When orthorhombic Sc₅Sb₄Te (space group Immm, orthorhombic) is calculated with r²SCAN+rVV10, the D_calc is 5.55 g cm⁻³, the energy above the convex hull of competing phases is 5 meV/atom, the E_coh is 4.67 eV/atom and the density of states at the Fermi energy is 0.25 per eV per atom.
We ran r²SCAN on the (001) surface plane of triclinic Ti₅O₈ (space group P1, triclinic) and found that its surface energy σ is 1.36 J/m².